Calculated properties

Task: estimate the DFT-r2SCAN result for monoclinic In3 Sn1 (001) [C2/m, no. 12] (remark: on the second side of (001), nearest to In).
Answer: kinetic barrier to dissociation of surface-bound H2O with the r2SCAN meta-GGA 1.47 eV, r2SCAN activation energy for H2O dissociation from the gas phase 1.34 eV, DFT-r2SCAN energy of side-by-side H2O dissociation products 0.67 eV and ETS for H2O dissociation in r2SCAN 1.343 eV